{"compound": "single N-for-O substitution in amorphous-phase InGaZnO4", "system": "O site originally coordinated by Ga (1.89 Å), Zn (2.02 Å) and In (2.18 Å)", "method": "r²SCAN", "remark": "a learned potential made the glass; not checked against measurements, and a related check on crystals missed; the RPA puts such levels lower in energy; one site in one model", "transition level below conduction band (+1/-1) [eV]": 0.92}